- Ba9V2O8(PO4)4 (P-3m1, No. 164): HSE06 calculated band gap 5.51 eV
- YScS3 (Pnma, No. 62), temperature: 300: Boltzmann equation in r2SCAN orientationally averaged κ_lat at 300 K from r2SCAN 2.1 W m-1 K-1, smallest principal value of the lattice thermal conductivity tensor at 300 K from the Boltzmann transport equation with r²SCAN 1.89 W m-1 K-1, κ_L,max/κ_L,min at 300 K (r2SCAN, BTE) 1.21, mean phonon Γ/ω at 300 K (r2SCAN BTE) 2.4 %, off-diagonal fraction κ_OD/κ_L at 300 K (BTE, r2SCAN) 17 %
- ordered SrGeSe0.25S1.75 (P2_1, No. 4): r2SCAN+rVV10 V/N 23.9 A^3/atom
- Ca2WO2N2 (Imma): r2SCAN frequency of the highest optical mode at q = 0 neglecting LO–TO splitting 965 cm⁻¹, frequency of the most intense Raman mode in the 700–1400 cm⁻¹ range 965 cm⁻¹, scattering efficiency S of the strongest band at Raman shifts from 700 to 1400 cm⁻¹ 279.2 10⁻⁹ per cm and steradian, Raman efficiency summed over all non-longitudinal modes between 700 and 1400 cm⁻¹ 350.1 10⁻⁹ per cm and steradian, area of the dominant Raman band in the 700–1400 cm⁻¹ window normalised to the whole-spectrum area 25 %
- OsBe2 (Fd-3m): anisotropic Eliashberg theory in PBEsol critical temperature within the anisotropic Migdal–Eliashberg formalism 2.1 K; vs observed: OsBe2 (P63/mmc): superconducting temperature = 3.07 K
- caesium manganese bromide (CsMnBr3) (P6_3/mmc, No. 194): r2SCAN+U+rVV10 electron density-of-states effective mass 2.89 m_0, closest approach in energy of the next band to the lowest conduction band in the vicinity of the CBM 0.00 eV, effective electron mass m_n* in the direction of lowest mass 2.70 m_0, effective electron mass m_n* in the direction of largest mass 18.76 m_0, energy of the next band above the CBM at the same k-point, relative to the CBM 0.14 eV, hole density-of-states effective mass 6.30 m_0
- cadmium hydroxide fluoride (Cd(OH)F) (Pmn2_1, No. 31): r2SCAN, for one domain at 0 K magnitude of d_33 along [001] 0.6 pC/N
- Sr(OH)2·H2O (Pmc21): r2SCAN ΔE_f -1.64 eV per atom; vs observed: formation enthalpy = -302.3 kcal/mol for Sr(OH)2(H2O), or -1.639 eV/atom (298 K)
- Ca2Au3Bi (Pmm2): r2SCAN with spin-orbit coupling r2SCAN mean spin splitting at E_F 82 meV
- Ca2SnPBr5 (P3m1, No. 156): r2SCAN+rVV10 V/N 31.2 A^3/atom
- LuTl3 (Pm-3m): isotropic Eliashberg theory in PBEsol superconducting T_c within the isotropic approximation to Eliashberg theory 1.3 K
- Ca2AlAsO6 (P2_1/c, No. 14): r2SCAN net magnetic moment μ 0.00 μ_B/atom